Calculated properties

1. amorphous Si3N4 with 4.3 NH2 and 4.3 NH per nm², reaction N-H* + HfCl4 → N-HfCl3* + HCl at a full inhibitor layer of CF3COOH (bound by CF3COOH + NH2* → C2O2F3* + NH3; 3.4 per nm²), 1.16 nm² cell, gas at 10 Pa: transition-state theory on HSE06-D3(BJ)//r2SCAN+rVV10 (remark: not checked against measurements; from a constrained structure, not a true saddle; its edge-sharing tetrahedra may be unusually reactive; one patch of a glass that a learned potential made; the slab has a lower form; with estimated vibrations) Arrhenius activation energy of the reaction from the adsorbed state at 250 °C 1.42 eV, log10 of the surface reaction rate constant relative to the adsorbed state, k in s⁻¹, T = 250 °C -0.6, decadic logarithm of the reverse reaction rate constant, k in s⁻¹, at 250 °C 10.8, log10 of the reactive sticking coefficient at 250 °C -9.4
2. Mo (110), bare, reaction SiMe3(NEt2) → C7H18NSi* + H* (by C-H scission; SiMe3(NEt2) = (diethylamino)trimethylsilane), 10 Pa gas pressure, 1.12 nm² cell: transition-state theory on r2SCAN+rVV10 (remark: this method missed its lab check on sticking probabilities) Arrhenius activation energy of the reaction from the adsorbed state at 250 °C 0.31 eV, log10(ν / s⁻¹) of the reaction out of the adsorbed state at 250 °C 12.7, log10 of the surface reaction rate constant relative to the adsorbed state, k in s⁻¹, T = 250 °C 9.8, decadic logarithm of the reverse reaction rate constant, k in s⁻¹, at 250 °C 3.0, log10 of the reactive sticking coefficient at 250 °C 0.0
3. Ru (0001), bare, reaction HfCpCl3 → C5H4Cl3Hf* + H* (by C-H scission; HfCpCl3 = trichloro(cyclopentadienyl)hafnium), 10 Pa gas pressure, 1.01 nm² cell: transition-state theory on r2SCAN+rVV10 (remark: this method missed its lab check on sticking probabilities; the adsorbed molecule has a nearly broken bond) Arrhenius activation energy of the reaction from the adsorbed state at 250 °C 0.97 eV, log10(ν / s⁻¹) of the reaction out of the adsorbed state at 250 °C 13.0, log10 of the surface reaction rate constant relative to the adsorbed state, k in s⁻¹, T = 250 °C 3.7
4. a-Al2O3 with an OH site density of 7.2 sites/nm², reaction [C6H6N]* + W(CO)6 → [C6H6N]W(CO)5* + CO at a full inhibitor layer of aniline (bound by aniline + OH* → C6H6N* + H2O; 4.5 per nm²), 10 Pa gas pressure, 1.11 nm² cell: transition-state theory on ωB97M-V//r2SCAN+rVV10 (remark: not checked against measurements; a structure isn't fully relaxed; from a constrained structure, not a true saddle; one patch of a glass that a learned potential made; the slab has a lower form; with estimated vibrations) Arrhenius activation energy of the reaction from the adsorbed state at 250 °C 4.88 eV, log10 of the surface reaction rate constant relative to the adsorbed state, k in s⁻¹, T = 250 °C -34.8, log10 of the reactive sticking coefficient at 250 °C -48.6
5. W (110), bare, reaction HfCl4 → HfCl3* + Cl* at a full inhibitor layer of 1-hexene (bound by BuCHCH2 → C6H11* + ½ H2; 3.4 per nm²), less one molecule per cell,, 10 Pa gas pressure, 1.48 nm² cell: transition-state theory on optB88-vdW//r2SCAN+rVV10 (remark: not checked against measurements; from a constrained structure, not a true saddle; the inhibitors move aside, over an unknown barrier; the top may be a constrained point on the way into the layer; with estimated vibrations) Arrhenius activation energy of the reaction from the adsorbed state at 250 °C 0.27 eV, log10 of the surface reaction rate constant relative to the adsorbed state, k in s⁻¹, T = 250 °C 9.6, decadic logarithm of the reverse reaction rate constant, k in s⁻¹, at 250 °C 4.5, log10 of the forward turnover frequency in s⁻¹ at 250 °C, neglecting the reverse reaction 3.4
6. a-SiO2 with an OH site density of 4.1 sites/nm², reaction OH* + phenol → OPh* + H2O, 10 Pa gas pressure, 1.45 nm² cell: transition-state theory on optB88-vdW//r2SCAN+rVV10 (remark: r2SCAN+rVV10 missed its lab check on sticking probabilities; one patch of a glass that a learned potential made; the adsorbed and transition states count from slightly different forms of the surface; the slab has a lower form) Arrhenius activation energy of the reaction from the adsorbed state at 250 °C 1.41 eV, log10 of the surface reaction rate constant relative to the adsorbed state, k in s⁻¹, T = 250 °C -0.4
7. Cu (111), bare, reaction Hf(OtBu)4 → C16H35HfO4* + H* (by C-H scission; Hf(OtBu)4 = tetrakis(tert-butoxo)hafnium) at a full inhibitor layer of pyridine (bound by pyridine → C5H4N* + ½ H2; 4.7 per nm²), less one molecule per cell,, 10 Pa gas pressure, 1.48 nm² cell: transition-state theory on optB88-vdW//r2SCAN+rVV10 (remark: not checked against measurements; with estimated vibrations) Arrhenius activation energy of the reaction from the adsorbed state at 250 °C 1.71 eV, log10 of the surface reaction rate constant relative to the adsorbed state, k in s⁻¹, T = 250 °C -4.9, decadic logarithm of the reverse reaction rate constant, k in s⁻¹, at 250 °C 9.4, log10 of the reactive sticking coefficient at 250 °C -14.7
8. a-HfO2 with an OH site density of 6.7 sites/nm², reaction [C4H10N]* + HfCp(NMe2)3 → NMe2* + [C4H10N]Hf(C5H5)(NMe2)2 (HfCp(NMe2)3 = (cyclopentadienyl)tris(dimethylamido)hafnium) at a full inhibitor layer of butylamine (bound by BuNH2 + OH* → C4H10N* + H2O; 4.2 per nm²), less one molecule per cell,, 10 Pa gas pressure, 1.19 nm² cell: transition-state theory on HSE06-D3(BJ)//r2SCAN+rVV10 (remark: not checked against measurements; from a constrained structure, not a true saddle; one patch of a glass that a learned potential made; the constraint may raise the top; with estimated vibrations) Arrhenius activation energy of the reaction from the adsorbed state at 250 °C 1.46 eV, log10 of the surface reaction rate constant relative to the adsorbed state, k in s⁻¹, T = 250 °C -6.0, log10 of the reactive sticking coefficient at 250 °C -18.0
9. a-TiO2 with an OH site density of 4.1 sites/nm², reaction O-H* + Ru(EtCp)2 → O-Ru(EtCp)* + EtCpH (Ru(EtCp)2 = bis(ethylcyclopentadienyl)ruthenium), 10 Pa gas pressure, 1.46 nm² cell: transition-state theory on optB88-vdW//r2SCAN+rVV10 (remark: r2SCAN+rVV10 missed its lab check on sticking probabilities; one patch of a glass that a learned potential made) Arrhenius activation energy of the reaction from the adsorbed state at 250 °C 1.45 eV, log10 of the surface reaction rate constant relative to the adsorbed state, k in s⁻¹, T = 250 °C -1.9, decadic logarithm of the reverse reaction rate constant, k in s⁻¹, at 250 °C 7.1, log10 of the reactive sticking coefficient at 250 °C -9.4
10. pristine TiN(100), reaction Ru(EtCp)2 → C14H17Ru* + H* (by C-H scission, on the surface's metal atoms; Ru(EtCp)2 = bis(ethylcyclopentadienyl)ruthenium) at a full inhibitor layer of benzotriazole (bound by benzotriazole → C6H4N3* + ½ H2; 5.0 per nm²), 10 Pa gas pressure, 1.78 nm² cell: transition-state theory on r2SCAN+rVV10 (remark: not checked against measurements; from a constrained structure, not a true saddle; with estimated vibrations) Arrhenius activation energy of the reaction from the adsorbed state at 250 °C 4.89 eV, log10(ν / s⁻¹) of the reaction out of the adsorbed state at 250 °C 13.5, log10 of the surface reaction rate constant relative to the adsorbed state, k in s⁻¹, T = 250 °C -33.6, log10 of the reactive sticking coefficient at 250 °C -46.4